Calculated properties

Calculations on orthorhombic NiRhO2 in Pmmm with r²SCAN+U yield a formation energy of -0.85 eV/atom.
With r²SCAN, we obtain for orthorhombic Ba2AgAu3 in Fmmm an absorption of a small sphere in water (400 to 700 nm) of 26 μm²/μm³ and an absorption of a small sphere in water (700 to 1350 nm) of 10 μm²/μm³.
With r²SCAN+U, we obtain for orthorhombic RbMn2Ti2O7 in Imm2 a mean Bader basin volume (Rb) of 22.9 Å³, a mean Bader basin volume (Mn) of 9.2 Å³, a mean Bader basin volume (Ti) of 7.7 Å³ and a mean Bader basin volume (O) of 14.4 Å³.
Calculations on trigonal TlPu2I6 in P-31m with r²SCAN+rVV10 yield an electron mass (in the ab plane) of 15 m_e and an electron mass (along c) of 47 m_e.